Calculated properties

Q: What does RPBE give for the (101) surface of Pd4AgGa in C2/m?
A: The RPBE adsorption energy of H is -0.41 eV, the CO adsorption energy (RPBE) is -1.45 eV and the RPBE adsorption energy difference ΔE_H − ΔE_CO is 1.04 eV.

Q: What does r²SCAN give for TiMgN<sub>2</sub> in I4<sub>1</sub>/amd, #141?
A: The formation energy per atom is -1.53 eV atom⁻¹.

Task: estimate the r²SCAN result for YN in F-43m.
Answer: modulus of rigidity (G) 34 GPa and modulus of elasticity 93 GPa

Task: estimate the HSE result for In<sub>2</sub>HgS<sub>4</sub> in Fd-3m, #227.
Answer: computed E<sub>g</sub> 1.49 eV
Experiment gives In2HgS4 (Fd-3m) a band gap of 2.0 eV (spinel).

Q: What does HSE give for Ti<sub>2</sub>PbO<sub>5</sub> in Pmmn, #59?
A: The computed E<sub>g</sub> is 3.76 eV.

Task: estimate the r²SCAN result for the (0001) surface plane of Pd<sub>7</sub>Sr<sub>3</sub>B<sub>2</sub> in R-3m, #166 (remark: on (0001), S nearest to Pd and Sr, H to Pd).
Answer: ΔE‡_diss(H<sub>2</sub>S*, r²SCAN) 0.12 eV and E<sub>TS</sub> for H<sub>2</sub>S dissociation in r2SCAN -0.572 eV

Task: estimate the r2SCAN+U result for Sn<sub>5</sub>Ni<sub>3</sub>Li<sub>4</sub>O<sub>16</sub> in P1, #1.
Answer: first-stage gravimetric O<sub>2</sub> release capacity 1.5 %

Task: estimate the r²SCAN result for YCuTe2 in P3m1.
Answer: mass density 6.01 g/cc and E<sub>coh</sub> 4.20 eV atom⁻¹

Q: What does GGA-PBEsol give for the (411) surface plane of Al<sub>3</sub>TaZr<sub>4</sub> in I4/mcm, #140?
A: The E<sub>surf</sub> is 1.99 J/m^2.

Task: estimate the r²SCAN result for ZnPd<sub>6</sub>Zr in P4/mmm, #123.
Answer: bulk modulus K 176 GPa

Task: estimate the HSE result for rhombohedral Bi<sub>2</sub>Te<sub>3</sub> in R-3m, #166.
Answer: computed E<sub>g</sub> (direct) 0.87 eV and computed band gap including spin-orbit coupling 0.08 eV
When it is measured, the smallest direct gap is 0.18 eV and the band gap is 0.14 eV (rhombohedral).

Task: estimate the r2SCAN+rVV10 result for FeHfI6 in P-31c.
Answer: average volume per atom 36.5 Å³ per atom

Q: What does HSE give for KCsGeS<sub>3</sub> in C2/m, #12?
A: The computed E<sub>g</sub> (direct) is 3.45 eV and the computed band gap including spin-orbit coupling is 3.36 eV.

Task: estimate the r2SCAN+rVV10 result for the (0001) surface plane of TaLiO<sub>2</sub> in P6<sub>3</sub>/mmc, #194 (remark: may be polar).
Answer: E<sub>surf</sub> 2.38 J/m^2

Q: What does r²SCAN give for Zr2TiO6 in Pbcn?
A: The magnetization M is 0.00 μB/atom.

Q: What does r²SCAN give for Au<sub>2</sub>Sr<sub>5</sub>O<sub>8</sub> in I4/mmm, #139?
A: The modulus of rigidity (G) is 41 GPa and the modulus of elasticity is 108 GPa.